DFT results

MnFe3Au2C2 [Pm] by DFT-PBEsol → formation energy referenced to the R-3m phases of Mn2AuC and Fe2AuC -4.112 meV/atom, Poisson's ratio (Voigt–Reuss–Hill average) 0.322, isotropic aggregate V_P 5.221 km s⁻¹, polycrystalline transverse sound velocity 2.675 km s⁻¹, θ_D from the mean sound velocity 397.8 K